surface reaction MoO2Br2* + Si* → MoO2Br* + SiBr* on the Si-terminated (112) surface of tetragonal MoSi2 by rev-vdW-DF2 → Mo-Br distance in the transition state (breaking bond) 2.97 Å, Br-Si distance in the transition state (forming bond) 2.42 Å, magnitude of the transition state's imaginary frequency (rigid slab) 38 cm-1, net Bader charge on the adsorbate in the transition state -2.04 e, zero-point correction to the forward barrier 0.00 eV
decomposition of surface-bound MoO2Br2 to surface-bound MoO2Br and Br on Mo(110) with 6.2 coadsorbed O atoms per nm², in-plane cell area 1.12 nm² by rev-vdW-DF2 (remark: the layer rearranges into a higher form than its reference, and a lower one may exist) → Mo-Br distance in the transition state (breaking bond) 3.58 Å, magnitude of the transition state's imaginary frequency (rigid slab) 24 cm-1, net Bader charge on the adsorbate in the transition state -2.23 e, zero-point correction to the forward barrier -0.01 eV
transfer of one bromine atom from adsorbed MoNBr3 to the Mo/N-terminated β-Mo2N(001) surface to leave adsorbed MoNBr2 by rev-vdW-DF2 (remark: the barrier may be far too high, as the path may not begin at the reactant's lowest pose) → Mo-Br distance in the transition state (breaking bond) 3.35 Å, magnitude of the transition state's imaginary frequency (rigid slab) 38 cm-1, net Bader charge on the adsorbate in the transition state -1.32 e, zero-point correction to the forward barrier -0.01 eV
splitting of chemisorbed MoOBr2 into adsorbed MoOBr and a bromine adatom on Si-terminated Mo3Si(110) by rev-vdW-DF2 → Mo-Br distance in the transition state (breaking bond) 4.08 Å, magnitude of the transition state's imaginary frequency (rigid slab) 33 cm-1, net Bader charge on the adsorbate in the transition state -1.44 e, zero-point correction to the forward barrier -0.01 eV